compound, case, theory, remark, "dTS(Ta-F), breaking bond [Å]", "ZPE correction to Ea,fwd [eV]"
TaF4–F bond-breaking step TaF5* → TaF4* + F* on Al-terminated Al3Ta(110) with 7.2 CH3 nm⁻² preadsorbed, 1.4 nm² cell, rev-vdW-DF2, the layer has a lower arrangement that the search missed; the saddle has no imaginary mode on a rigid slab; the layer rearranges into a lower form than its reference, 2.58, -0.01